Calculated properties

Calculations on a substitutional gold impurity at the nickel site in orthorhombic TiCoNiCu (Pmmm) (site fraction 1/8) with BEEF-vdW (remark: doubtful: it includes the strain energy of another functional's geometry) yield a substitution energy of 1.02 eV.
Calculations on Pt substituting for B (7-fold site) in α-B (R-3m) (1 in 48) with LDA (remark: doubtful: it includes the strain energy of another functional's geometry) yield a substitution energy of 2.96 eV.
With HSE06, we obtain for Te substituting for Cu in Cu2O (Pn-3m) (1 in 16) (remark: doubtful: it includes the strain energy of another functional's geometry) a substitution energy of 1.58 eV.
Calculations on Hf substituting for Sc (6-fold site) in Sc2Ir (Fd-3m) (1 in 16) with TPSS (remark: doubtful: it includes the strain energy of another functional's geometry) yield a substitution energy of -0.22 eV.
With r²SCAN, we obtain for Hf substituting for Zr (14-fold site) in Zr3AlN (Cmcm) (1 in 18) a substitution energy of 0.09 eV.
With HSE06, we obtain for a substitutional niobium impurity at the scandium site in cubic Sc4C3 (I-43d) (site fraction 1/16) (remark: doubtful: it includes the strain energy of another functional's geometry) a substitution energy of 1.46 eV.
Calculations on a substitutional vanadium impurity at the niobium site in tetragonal K2TaNbO6 (I4mm) (site fraction 1/4) with r²SCAN yield a substitution energy of 2.08 eV.
With r²SCAN, we obtain for a substitutional silver impurity at the copper site in monoclinic Ba2Cu2Cd2S5 (C2/m) (site fraction 1/6) a substitution energy of 0.13 eV.
Calculations on a substitutional lead impurity at the titanium site in tetragonal HfTi4N4 (I4/m) (site fraction 1/16) with SevenNet-l3i5 (machine-learned potential) yield a substitution energy of 6.12 eV.
With HSE06, we obtain for a substitutional sulfur impurity at the tellurium site in orthorhombic Cd3HgSe2Te2 (Cmm2) (site fraction 1/8) a substitution energy of -0.23 eV.
With PBEsol, we obtain for Fe substituting for Cu in Cu2HgSnTe4 (I-42m) (1 in 8) a substitution energy of 0.92 eV.
Calculations on a substitutional tin impurity at the aluminum site (site 2 of 4) in monoclinic BaCa3Al8 (Cm) (site fraction 1/24) with PET-OMat-S (machine-learned potential) yield a substitution energy of -0.29 eV.